compound	space group	system	functional	remark	result
MnFe₂PdPt₂	P4mm, #99	at the lattice parameters of MnFe₂PdNi₂	MACE-MPA-0 (machine-learned potential)	-	elastic constant C44 180.4 GPa; Poisson's ratio (Hill average) 0.316; longitudinal speed of sound in a polycrystal 5.818 km/s; transverse speed of sound in a polycrystal 3.018 km/s; elastic Debye temperature 431.1 K
Cs₂AgSiBr₅Cl	I4mm, #107	-	PET-OMAD-S (machine-learned potential)	-	elastic constant C44 11.22 GPa; Poisson's ratio (Hill average) 0.314; longitudinal speed of sound in a polycrystal 3.080 km/s; transverse speed of sound in a polycrystal 1.603 km/s; elastic Debye temperature 172.8 K
In7GaSb5As3	P3m1	-	PET-OMat-S+D3(BJ) (machine-learned potential)	-	elastic constant C44 14.14 GPa; Poisson's ratio (Hill average) 0.322; Vickers hardness (empirical estimate) 2.695 GPa; longitudinal speed of sound in a polycrystal 3.498 km/s; transverse speed of sound in a polycrystal 1.794 km/s; elastic Debye temperature 188.5 K
PdNi₅	P6̄2m, #189	-	EAM (force field)	-	elastic constant C44 46.87 GPa; Poisson's ratio (Hill average) 0.324; longitudinal speed of sound in a polycrystal 5.005 km/s; transverse speed of sound in a polycrystal 2.552 km/s; elastic Debye temperature 374.6 K
PtPd₃Ni₄	I4/mmm, #139	-	EAM (force field)	-	elastic constant C44 84.71 GPa; Poisson's ratio (Hill average) 0.358; longitudinal speed of sound in a polycrystal 4.473 km/s; transverse speed of sound in a polycrystal 2.101 km/s; elastic Debye temperature 299.9 K
Cd2Hg2SeTe3	P3m1	-	Stillinger-Weber (force field)	-	elastic constant C44 16.46 GPa; Poisson's ratio (Hill average) 0.320; longitudinal speed of sound in a polycrystal 3.140 km/s; transverse speed of sound in a polycrystal 1.616 km/s; elastic Debye temperature 169.1 K
CsSnBiBr6	P312	-	PET-OMat-S (machine-learned potential)	-	elastic constant C44 3.49 GPa; Poisson's ratio (Hill average) 0.358; longitudinal speed of sound in a polycrystal 1.792 km/s; transverse speed of sound in a polycrystal 0.843 km/s; elastic Debye temperature 78.87 K
ZrSi₃CGe₃	P3m1, #156	-	PET-OMAD-S (machine-learned potential)	-	elastic constant C44 31.28 GPa; Poisson's ratio (Hill average) 0.314; longitudinal speed of sound in a polycrystal 5.829 km/s; transverse speed of sound in a polycrystal 3.036 km/s; elastic Debye temperature 374.8 K
TiMoMgC	P6₃mc, #186	-	PET-OMat-S (machine-learned potential)	-	elastic constant C44 47.64 GPa; Poisson's ratio (Hill average) 0.250; longitudinal speed of sound in a polycrystal 6.138 km/s; transverse speed of sound in a polycrystal 3.542 km/s; elastic Debye temperature 477.4 K
Y₂Pb	P4/nmm, #129	-	PBEsol	-	elastic constant C44 31.70 GPa; Poisson's ratio (Hill average) 0.244; longitudinal speed of sound in a polycrystal 3.784 km/s; transverse speed of sound in a polycrystal 2.201 km/s; elastic Debye temperature 237.7 K
Zr₂CrAg	P4/mmm, #123	-	MACE-MPA-0 (machine-learned potential)	doubtful: it relaxed to a cell whose proportions differ from the given one's by over 8%	elastic constant C44 33.35 GPa; Poisson's ratio (Hill average) 0.336; longitudinal speed of sound in a polycrystal 4.239 km/s; transverse speed of sound in a polycrystal 2.106 km/s; elastic Debye temperature 264.5 K
WFe₅	P6̄2m, #189	-	PET-OMat-S (machine-learned potential)	-	elastic constant C44 73.00 GPa; Poisson's ratio (Hill average) 0.217; longitudinal speed of sound in a polycrystal 4.369 km/s; transverse speed of sound in a polycrystal 2.627 km/s; elastic Debye temperature 385.1 K
Sc₂Rh₄CdAl	P4/mmm, #123	at the lattice parameters of Sc₂Rh₄TlAl	MACE-MPA-0 (machine-learned potential)	-	elastic constant C44 83.59 GPa; Poisson's ratio (Hill average) 0.309; longitudinal speed of sound in a polycrystal 5.196 km/s; transverse speed of sound in a polycrystal 2.733 km/s; elastic Debye temperature 360.0 K
Ni₁₂AlBi₃	P4/mmm, #123	-	SevenNet-0 (machine-learned potential)	-	elastic constant C44 52.33 GPa; Poisson's ratio (Hill average) 0.348; longitudinal speed of sound in a polycrystal 4.422 km/s; transverse speed of sound in a polycrystal 2.135 km/s; elastic Debye temperature 302.0 K
ZnSc₂GeN₄	I4̄2m, #121	at the lattice parameters of ZnIn₂GeN₄	MACE-MPA-0+D3(BJ) (machine-learned potential)	-	elastic constant C44 42.33 GPa; Poisson's ratio (Hill average) 0.328; longitudinal speed of sound in a polycrystal 6.128 km/s; transverse speed of sound in a polycrystal 3.101 km/s; elastic Debye temperature 435.3 K
Ba₄Au₂BiP	Pmmm, #47	-	PBEsol	-	elastic constant C44 19.43 GPa; Poisson's ratio (Hill average) 0.268; longitudinal speed of sound in a polycrystal 2.948 km/s; transverse speed of sound in a polycrystal 1.660 km/s; elastic Debye temperature 174.2 K
CrRh₆Pt	P4/mmm, #123	-	SevenNet-l3i5 (machine-learned potential)	-	elastic constant C44 130.3 GPa; Poisson's ratio (Hill average) 0.348; longitudinal speed of sound in a polycrystal 5.437 km/s; transverse speed of sound in a polycrystal 2.624 km/s; elastic Debye temperature 362.9 K
Rb₂Sc₂Bi₂Te	I4/mmm, #139	-	PET-OMat-S (machine-learned potential)	-	elastic constant C44 4.54 GPa; Poisson's ratio (Hill average) 0.278; longitudinal speed of sound in a polycrystal 2.713 km/s; transverse speed of sound in a polycrystal 1.504 km/s; elastic Debye temperature 146.5 K
xenon (Xe)	P6₃/mmc, #194	pressurized to 1.5 GPa	PET-OMat-S+D3(BJ) (machine-learned potential)	-	elastic constant C44 3.13 GPa; Poisson's ratio (Hill average) 0.343
CBrAs	R3m, #160	-	LDA	-	elastic constant C44 1.37 GPa
Mn₄FePtNi₄	P4mm, #99	-	MACE-MPA-0 (machine-learned potential)	-	elastic constant C44 122.8 GPa; Poisson's ratio (Hill average) 0.364; longitudinal speed of sound in a polycrystal 4.588 km/s; transverse speed of sound in a polycrystal 2.122 km/s; elastic Debye temperature 304.7 K
Mg2PtGaO6	R3	-	SevenNet-l3i5 (machine-learned potential)	-	elastic constant C44 57.25 GPa; Poisson's ratio (Hill average) 0.332; longitudinal speed of sound in a polycrystal 6.058 km/s; transverse speed of sound in a polycrystal 3.040 km/s; elastic Debye temperature 461.5 K
La₂Y₂In₂O	I4/mmm, #139	-	MACE-MPA-0 (machine-learned potential)	-	elastic constant C44 20.68 GPa; Poisson's ratio (Hill average) 0.258; longitudinal speed of sound in a polycrystal 3.903 km/s; transverse speed of sound in a polycrystal 2.230 km/s; elastic Debye temperature 246.0 K
MoCoPd₂	P4/mmm, #123	-	MACE-MPA-0 (machine-learned potential)	-	elastic constant C44 110.2 GPa; Poisson's ratio (Hill average) 0.286; longitudinal speed of sound in a polycrystal 5.688 km/s; transverse speed of sound in a polycrystal 3.112 km/s; elastic Debye temperature 428.0 K